Simulation summary

- gas-phase reaction CH2CHCHCCH2 → CH2CHCHCCH + H: a collision-limit estimate on CCSD(T)//PBE0-D3(BJ) with Lindemann falloff (remark: not checked against measurements) log10 of the upper limit to the rate constant in s⁻¹ at 300 °C in 100 Pa of N2 -15.0
- bare (100) face of TiN, (2,4-dimethylpentadienyl)(ethylcyclopentadienyl)ruthenium adsorbed on a full inhibitor layer of butanethiol (bound by BuSH → C4H9S* + ½ H2; 5.6 per nm²), less one molecule per cell,, surface cell area 1.78 nm²: r2SCAN+rVV10 (remark: not checked against measurements; its electronic state is in doubt; the reference layer relaxed to a lower form) molecular E_ads, negative for exothermic adsorption -0.59 eV
- a regular O atom near the interface of amorphous SiO2 on β-Ga2O3(-201), 1.3 Å into the amorphous SiO2 from interface 2, total charge +1, reaction: among the atoms of O-H, a step that breaks Ga-O, Ga-O and O-H and forms O-H: HISS (remark: one path at one site in one model; a more direct path may be much lower; not checked against measurements) forward activation energy 0.79 eV
- wurtzite Al0.75Sc0.25N with hafnium substituted on 6.25% of cation sites and a compensating cation-vacancy concentration of 2.08% of cation sites, single-domain (0001) epitaxial film, -3% biaxial strain, alloy modeled by one Al32Sc12Hf3N48 SQS: LDA (remark: not checked against measurements) elastic stiffness constant C11 321 GPa, elastic stiffness constant C12 180 GPa, elastic stiffness constant C13 140 GPa, elastic stiffness constant C33 250 GPa, elastic stiffness constant C44 81 GPa
- In-Ga-O in the amorphous phase (In:Ga at. ratio 3:1), In atom (bonded to 6 O; 3.88 Å from the defect) at an O vacancy (charge 0; the missing O was bonded to 2 In and 1 Ga; nearest metals Ga at 1.6 Å, In at 2.0 Å, In at 2.2 Å, Ga at 3.0 Å and In at 3.5 Å): LAK on r2SCAN geometries (remark: such values missed their lab check, which had only other elements; a learned potential made the glass) quadrupole coupling constant C_Q of ¹¹⁵In -101 MHz
- clean Si(001)-(2×1) surface, reaction Ge2H6(g) → GeH3* + GeH3* (dissociative adsorption; the two halves go to facing atoms of two dimer rows) at whichever two nearby dimer atoms give the lowest path (bare Si and bare Si), 2.36 nm² supercell: r2SCAN+rVV10 (remark: a state with two lone dangling bonds may have a lower, spin-polarized form) ZPE correction to the reaction energy, separated reactants → product 0.04 eV
- CH3NCH2 adsorbed on Mo(321): RPBE//rev-vdW-DF2 (remark: the same calculation in rev-vdW-DF2 missed its lab check on binding energies) G_ads (harmonic), 10 Pa, 200 °C -0.41 eV, G_ads (harmonic), 10 Pa, 300 °C -0.14 eV, G_ads (harmonic), 10 Pa, 400 °C 0.12 eV
- tetragonal BaIrGe3 (space group #107), at the r2SCAN equilibrium geometry: PBEsol + Boltzmann transport with a constant mean free path (remark: not checked against measurements) three-axis-averaged transverse orbital Δρ/ρ(0) at Bℓ = 100 T nm (ℓ the mean free path) 0.63 %, three-axis-averaged transverse orbital Δρ/ρ(0) at Bℓ = 1000 T nm (ℓ the mean free path) 28 %, longitudinal orbital magnetoresistance Δρ/ρ at Bℓ = 100 T nm, averaged over three axes 0.26 %, longitudinal orbital magnetoresistance Δρ/ρ at Bℓ = 1000 T nm, averaged over three axes 9.4 %
- non-crystalline InGaZnO4, Zn atom (bonded to 4 O; 2.90 Å from the defect) at interstitial H (charge +1; as a hydroxyl; nearest metals Zn at 2.4 Å, In at 2.7 Å, In at 2.9 Å, Zn at 2.9 Å and In at 2.9 Å): r2SCAN (remark: not checked against measurements; a learned potential made the glass; includes a lasting rearrangement of the glass; without the cell's charged background, about 0.2 eV higher per unit of positive charge; with the core hole its sign may differ) initial-state contribution to the Zn 1s binding energy shift from the average over Zn atoms in the defect-free film -0.33 eV, ΔEB(Zn 1s, initial state) with respect to the same site in the defect-free cell -0.20 eV
- aqueous cleavage of the B-O bond of [B(OH)F2-OSiH3]⁻ (a cluster model of borosilicate glass) by water, 3 further explicit waters, in pure water, dissociative path: ωB97M-V/SMD//B3LYP-D4 (remark: this method missed its lab check; rough, as its top isn't a saddle) gas-phase electronic term ΔE‡_gas of the Gibbs energy of activation at 25 °C -10.4 kJ/mol, implicit-solvent correction to the activation free energy at 25 °C 78.7 kJ/mol, zero-point correction to the Gibbs free energy barrier at 25 °C -0.2 kJ/mol, thermal enthalpy component of the free energy barrier at 25 °C 1.2 kJ/mol, contribution of the entropy of activation to ΔG‡ at 25 °C (−TΔS‡) 38.9 kJ/mol
- anatase (TiO2), iron replacing titanium, most stable geometry for each charge state: r2SCAN (remark: not checked against measurements) trace of the relaxation volume tensor for q = -1, EF at the VBM 1.2 Å3, ΔV_rel (q = -1, EF = EC) 1.8 Å3
- amorphous In-Ga oxide (In:Ga = 1:2), Ga atom (neighbours O at 1.83, 1.89 and 1.95 Å; nearest metal Ga at 2.91 Å; 1.92 Å from the defect) with the most spin in its sphere at an O vacancy holding one H (charge 0; as H on metal; the missing O was bonded to 2 Ga; nearest metals Ga at 1.6 Å, Ga at 1.9 Å, Ga at 2.6 Å, In at 3.2 Å and Ga at 3.5 Å): LAK on r2SCAN geometries (remark: a learned potential made the glass; it may ionize in a larger cell; this form is never the stable one in HSE06) site-projected s spin magnetisation (PAW sphere) 0.196 electrons, p-electron spin moment of the atom within its PAW sphere 0.140 electrons, local d spin magnetization in the PAW sphere -0.001 electrons
- amorphous In2O3, O atom (neighbours In at 2.12 Å (which has 6 O), In at 2.12 Å (5 O), In at 2.19 Å (5 O)), defect-free, quenched sample 1, 1 eV broadening, energy scale calibrated to ZnO's measured peak: r2SCAN with a full core hole (remark: not checked against measurements; a learned potential made the glass) O K-edge absorption cross section at the 1st of 2 peaks 1.10 Mb, O K-edge absorption cross section at the 2nd of 2 peaks 0.75 Mb
- bare (001) surface of C54-TiSi2, surface Ti atom (bonded to 2 H and 8 Si, and to B of the adsorbate; 0.1 Å above the adsorbate-free surface's top heavy atom) beside reacted B2H6 (rearranged), adsorbate coverage of 0.64 per nm²: RPBE ΔSCF on r2SCAN+rVV10 geometries (remark: its lab check passed, but had no case like this; the thin slab distorts; the surface is metastable, as it has a lower form; other products may be lower) Ti 2p3/2 relative binding energy (substrate line set to zero) 0.72 eV
- single Ru adatom on Cu(111) covered by one pseudomorphic Al layer: PBEsol (remark: the same calculation in r2SCAN+rVV10 missed its lab check on metal adatoms; the adatom is metastable, as it's lower once it enters or rearranges the surface; the adatom is partly embedded, or the surface buckles under it; the added element's arrangement is assumed) adatom adsorption energy E_ads (gas-phase atom as zero, negative if bound) -7.015 eV
- two-atom system of uncharged N and Br in free space, lowest state found, E(AB) − E(A) − E(B): scalar-relativistic Hartree-Fock (remark: not checked against measurements) V(r = 0.125 Å) 11495.7 eV, V(r = 0.15 Å) 8274.4 eV, V(r = 0.2 Å) 4754.5 eV, V(r = 0.25 Å) 3051.7 eV, V(r = 0.3 Å) 2073.1 eV, V(r = 0.35 Å) 1418.4 eV